formula & symmetry & functional & remark & formation enthalpy [eV per atom] \\
\hline
HgSn$_{3}$Pb$_{2}$Se$_{6}$ & Cm, no. 8 & vdW-DF2 & - & -0.4 \\
HfPt2Te6 & R-3 & vdW-DF3-opt2 & doubtful: it relaxed to a cell whose proportions differ from the given one's by over 8% & -0.4 \\
NiRh$_{2}$Co & I$\bar{4}$m2, no. 119 & SevenNet-l3i5 (machine-learned potential) & - & 0.1 \\
pyrite-type Ir$_{3}$Te$_{8}$ & R$\bar{3}$, no. 148 & PET-OMAD-S (machine-learned potential) & - & -0.2 \\